Computed values

compound & symmetry & theory & result \\
\hline
Ca$_2$BiSbO$_6$ & R-3, No. 148 & r2SCAN & elastic constant (C15) -12.8 GPa \\
Hf$_3$Cu$_4$ & I4/mmm, No. 139 & r2SCAN & electrons per atom (filled shells, Hf 5d) 3.2; band centre from the Fermi level (filled shells, Hf 5d) -2.13 eV; electrons per atom (filled shells, Cu 3d) 9.7; band centre from the Fermi level (filled shells, Cu 3d) -3.54 eV \\
WPt5Cu2 & I4/mmm & r2SCAN & interband ε2 (0.5 eV) 70; interband ε2 (0.75 eV) 42; interband ε2 (1 eV) 39; interband ε2 (1.25 eV) 50; interband ε2 (1.5 eV) 45; interband ε2 (2 eV) 33 \\
LiSc$_2$Ir & Fm-3m, No. 225 & r2SCAN & interband ε2 (3 eV) 13; interband ε2 (5 eV) 11 \\
CaPtSi & P2$_1$/c, No. 14 & r2SCAN & unscreened plasma energy of free electrons 2.68 eV; least unscreened plasma energy over polarisations 2.04 eV; lowest plasmon 14.53 eV; plasmonic quality −ε1/ε2 at 633 nm 0.10; sunlight absorbed by an opaque piece 47 %; daylight through a 10 nm film 28 % \\
Ba3HfP3 & P21/c & r2SCAN+rVV10 & formation energy -1.28 eV per atom \\
CaAu$_2$Ga & P6$_3$/mmc, No. 194 & r2SCAN & states at the Fermi level 0.36 per eV per atom \\
C17H16Br2N2 & P21 & r2SCAN+rVV10 & energy above hull 253 meV/atom; cohesive energy 4.90 eV/atom; density 1.84 g/cm³ \\
LaHgO$_2$Cl & P2$_1$/m, No. 11 & r2SCAN & mean Bader charge (La) 2.19 e; mean Bader charge (Hg) 0.92 e; mean Bader charge (O) -1.18 e; mean Bader charge (Cl) -0.75 e \\
Na$_2$NpTaN$_4$ & P2/m, No. 10 & r2SCAN & electrons per atom (filled shells, Np 6d) 1.7; band centre from the valence band top (filled shells, Np 6d) -4.12 eV; electrons per atom (filled shells, Np 5f) 3.8; band centre from the valence band top (filled shells, Np 5f) -1.50 eV; electrons per atom (filled shells, Ta 5d) 2.6; band centre from the valence band top (filled shells, Ta 5d) -4.23 eV \\
HfZrCu & P4/mmm, No. 123 & r2SCAN & elastic constant (C11) 201 GPa; elastic constant (C12) 68.8 GPa; elastic constant (C13) 94.8 GPa; elastic constant (C33) 166 GPa; elastic constant (C44) 68.7 GPa; elastic constant (C66) 41.9 GPa \\
SrPt6B2 & P6/mmm & r2SCAN & nearest neighbours (Pt–B) 2.14 Å; nearest neighbours (Sr–Pt) 3.13 Å \\
Rb$_2$CaV$_3$F$_{12}$ & R-3m, No. 166 & HSE06 & theoretical band gap 0.00 eV \\
FrNa2TaSe4 & I-42m & r2SCAN+rVV10 shifted to the HSE06 gap & onset of direct absorption at 1 per μm 2.94 eV; theoretical onset above band gap 0.01 eV; onset of direct absorption at 10 per μm 3.28 eV; direct absorption at 589 nm 0.00 per μm; efficiency of an ideal solar cell 0.5 μm thick by direct absorption 5.3 % \\
Sc3Pd12Bi & P4/mmm & r2SCAN & interband ε2 (0.5 eV) 45; interband ε2 (0.75 eV) 39; interband ε2 (1 eV) 28; interband ε2 (1.25 eV) 23; interband ε2 (1.5 eV) 22; interband ε2 (2 eV) 26 \\
Ta3Mn3C & I41md & r2SCAN & states at the Fermi level per eV per atom of its element (Ta 5d) 0.39; states at the Fermi level per eV per atom of its element (Mn 3d) 0.32; states at the Fermi level per eV per atom of its element (C 2p) 0.064 \\